Calculated properties

Q: What does DD-r2SCANH with spin-orbit coupling give for CuScSnS3 in Cmc21?
A: The minimum direct energy gap less the fundamental gap with the dielectric-dependent hybrid DD-r²SCANH is 0.20 eV.

Q: What does DD-r2SCANH with spin-orbit coupling give for Ag2Se in P4/nmm?
A: The minimum direct energy gap less the fundamental gap with the dielectric-dependent hybrid DD-r²SCANH is 0.92 eV.

Task: estimate the DD-r2SCANH result for TiO2 in P42/nnm.
Answer: minimum direct energy gap less the fundamental gap with the dielectric-dependent hybrid DD-r²SCANH 0.21 eV

Task: estimate the DD-r2SCANH with spin-orbit coupling result for K3SnTe3 in C2/m.
Answer: minimum direct energy gap less the fundamental gap with the dielectric-dependent hybrid DD-r²SCANH 0.03 eV

Task: estimate the DD-r2SCANH with spin-orbit coupling result for LuB3O6 in Pca21.
Answer: minimum direct energy gap less the fundamental gap with the dielectric-dependent hybrid DD-r²SCANH 0.14 eV

Q: What does DD-r2SCANH with spin-orbit coupling give for Re3HSe4 in P-1?
A: The minimum direct energy gap less the fundamental gap with the dielectric-dependent hybrid DD-r²SCANH is 0.17 eV.

Q: What does DD-r2SCANH give for Sc2Ti2O7 in C2/m?
A: The minimum direct energy gap less the fundamental gap with the dielectric-dependent hybrid DD-r²SCANH is 0.13 eV.

Task: estimate the DD-r2SCANH result for anti-K2NiF4-type Ca4P2O.
Answer: minimum direct energy gap less the fundamental gap with the dielectric-dependent hybrid DD-r²SCANH 0.25 eV

Task: estimate the DD-r2SCANH result for calciborite (CaB2O4).
Answer: minimum direct energy gap less the fundamental gap with the dielectric-dependent hybrid DD-r²SCANH 0.00 eV

Q: What does DD-r2SCANH with spin-orbit coupling give for pyrochlore Ca2Sb2O7?
A: The minimum direct energy gap less the fundamental gap with the dielectric-dependent hybrid DD-r²SCANH is 0.00 eV.

Task: estimate the DD-r2SCANH with spin-orbit coupling result for Nb2O3I4 in C2/c.
Answer: minimum direct energy gap less the fundamental gap with the dielectric-dependent hybrid DD-r²SCANH 0.02 eV

Task: estimate the DD-r2SCANH with spin-orbit coupling result for RhTaO4 in I41md.
Answer: minimum direct energy gap less the fundamental gap with the dielectric-dependent hybrid DD-r²SCANH 0.03 eV